DFT results

crystal; space group; case; theory; remark; result
WNb4; P-1; -; BEEF-vdW; -; computed energy gap 0.00 eV
ZrSn2S4Se2; Cm; ε_biax = -0.75% in the (010) plane; r2SCAN50; -; computed energy gap 3.40 eV
SbAlO3; Pm-3m; -; HSE; -; computed energy gap 1.96 eV
CdI2-type stannic selenide; -; under 2 GPa pressure; rVV10; without LO-TO splitting; highest phonon wavenumber at q = 0 (without LO–TO splitting) 224 cm-1
SrCaRhGa; R3m; -; r²SCAN; -; E_f -0.53 eV atom⁻¹
MoGeSi; C2/c; -; GGA-PBEsol; -; E_f -0.31 eV atom⁻¹
WOCl4; I4; +1% biaxial strain in the (001) plane, other dimensions held; DFT-LDA; -; "strain-induced change in total energy 0.587 meV per atom; mean in-plane normal stress in the tension-positive convention 0.443 GPa"
Ga3AlP2As2; Fmm2; +5.4% shear strain between [010] and [001]; DFT-LDA; -; "strain-induced change in total energy 11.59 meV per atom; τ 3.247 GPa"
ordered LuI0.5Cl0.5Br2; P1; -; rev-vdW-DF2; doubtful; hole effective mass (harmonic mean over directions) 1.643 m_e
La3Ti3Al2C2; Fmmm; -; r²SCAN; -; "mass per unit volume 5.057 g/cm³; mean NN distance 2.489 Å; unit-cell edge length a 8.457 Å; cell parameter along the b axis 9.671 Å; c 10.25 Å; mean Ti–neighbor distance (2 nearest neighbors) 2.124 Å"
Li3Tl; Fm-3m; under 1.5 GPa pressure; GGA-PBEsol; -; "electronic density of states near the Fermi level (within about 0.2 eV) 0.369 states/eV per atom; Fermi-surface average of v_F 8.809 10⁵ m/s"
DyPtSi3; I4mm; -; MACE-MPA-0 (machine-learned potential); -; "modulus of rigidity (Hill average) 47.49 GPa; Young's modulus E in the Hill approximation 127.3 GPa; elastic modulus C11 173.8 GPa; elastic modulus C12 85.85 GPa; elastic modulus C13 116.6 GPa; elastic modulus C33 248.3 GPa"
Ti3SiN2; P63/mmc; -; MS-PBEl; -; electronic density of states near the Fermi level (within about 0.4 eV) 0.375 states/eV per atom
MgZrIrGa; F-43m; -; SG4; -; computed energy gap 1.03 eV
Sr2SCl2; P-3m1; -; HSE06+D3; -; average volume per atom 29.7 Å^3/atom
Ti2CN; P-3m1; -; WC; -; electronic density of states near the Fermi level (within about 0.4 eV) 0.289 states/eV per atom
Sr2Mn2OTe2F2; I4/mmm; -0.5% uniaxial strain along [110]; GGA-PBEsol; -; net spin moment 0.00 μ_B/atom
Hf2ZrSSe5; Cm; -; rVV10; -; E_f -1.36 eV atom⁻¹
TiVSi2; Pmn21; -; GGA-PBEsol; -; E_f -0.66 eV atom⁻¹
La3LuS4; Cmmm; -; PET-OMAD-S (machine-learned potential); -; average volume per atom 22.9 Å^3/atom
LaGaSe2; P21; -; GGA-PBEsol; without LO-TO splitting; highest phonon wavenumber at q = 0 (without LO–TO splitting) 222 cm-1
ordered Mg0.2Hg0.8Se; I-4m2; -; r²SCAN; without LO-TO splitting; highest phonon wavenumber at q = 0 (without LO–TO splitting) 285 cm-1
Ba4MnZn3Ge4; I-42m; -; r²SCAN; -; "mass per unit volume 5.690 g/cm³; mean NN distance 2.901 Å; unit-cell edge length a 6.404 Å; c 15.52 Å; average Mn-site bond length (4 nearest neighbors) 2.680 Å"
MgZrNi2; Fm-3m; applied [001]–[110] shear of +2.25%; r²SCAN; -; lowest ω_opt(Γ) (< 0 if imaginary) 110.5 cm-1